r2SCAN gives the Y-V-Zr compound YVZr2 in No. 156 a density of states within about 0.4 eV of the Fermi level of 0.948 states/eV per atom, a spin polarisation near the Fermi level of -6.69 % and a largest spin moment on one atom of 1.739 μB.
PBE+U predicts that BeZnS2 (beryllium zinc sulfide) in No. 160 ((0001) plane strained biaxially by +3%, remaining dimensions unchanged) has a calculated smallest direct gap of 2.995 eV.
PBE gives O8Si3Zr in No. 42 (-1% [001] uniaxial strain) a longest distance from O to its first shell of neighbours of 1.634 Å and a mean transverse strain of 0.344 %.
PBE predicts that ordered FeSn0.25Si0.75 in No. 146 (+0.5% [0001] uniaxial strain) has a density of states within about 0.2 eV of the Fermi level of 0.834 states/eV per atom, a spin polarisation near the Fermi level of -74.47 %, a largest spin moment on one atom of 1.522 μB, an energy relative to the unstrained cell of 0.199 meV/atom and a uniaxial stress, positive in tension of 1.191 GPa.
HSE06@PBE gives MgCdZn4O6 in R3 a calculated smallest direct gap of 2.686 eV.
MACE-MPA-0 (machine-learned potential) predicts that ordered AlSe0.5S0.5 in No. 156 (33% unlike-species pairs, P3m1 ordering) (remark: doubtful: it includes the strain energy of another functional's geometry) has an energy relative to the P-6m2 order with 33% unlike pairs of 0.162 meV/atom.
PBEsol gives Sr4RhTaO8 in C2/m (+4.5% shear strain between [100] and [010]) a mean distance to the nearest neighbour of 2.112 Å, a shortest distance from Ta to its first shell of neighbours of 1.939 Å and a longest distance from Ta to its first shell of neighbours of 1.993 Å.
Experiment gives O2Si (quartz, P3121) a formation enthalpy of -209.9 kcal/mol (298 K). PBEsol predicts that high quartz (O2Si) has an energy of formation of -2.84 eV per atom.
PET-MAD-S 1.6 (machine-learned potential) predicts that Y2Al5N7 (yttrium aluminum nitride) in No. 166 has a volume of 10.0 Å³ per atom.
PBEsol gives Sc2In2GaN5 in R3m a lattice constant a of 3.189 Å, a lattice constant c of 38.73 Å, a density of 6.710 g/cm³, a mean distance to the nearest neighbour of 2.232 Å, a shortest distance from N to its first shell of neighbours of 2.174 Å and a longest distance from N to its first shell of neighbours of 2.317 Å.
PBE predicts that Ni3Al4 in C2/m has a density of states within about 0.2 eV of the Fermi level of 0.510 states/eV per atom.
PBE predicts that BiRuLa2O6 in R3 (remark: doubtful: the cell's symmetry or starting geometry may have kept it from a lower structure) has a density of states within about 0.2 eV of the Fermi level of 0.505 states/eV per atom.
AM05 gives AgAu3O2 (silver gold oxide) in No. 166 a bulk modulus of 87 GPa.
PBEsol gives C2HfSi in No. 186 (+1.5% biaxial strain parallel to (10-10)) a lattice constant c of 10.87 Å, a density of 7.241 g/cm³, a mean distance to the nearest neighbour of 1.952 Å, a shortest distance from Hf to its first shell of neighbours of 2.082 Å, a longest distance from Hf to its first shell of neighbours of 2.245 Å and a strain normal to the (10-10) plane of -1.141 %.
HSE06 gives Li2NbO6Sb in No. 148 a calculated band gap of 4.39 eV.
PBE predicts that Y4Sb2Te3 in P-43m has a lattice constant a of 7.177 Å, a density of 4.411 g/cm³ and a mean distance to the nearest neighbour of 3.033 Å.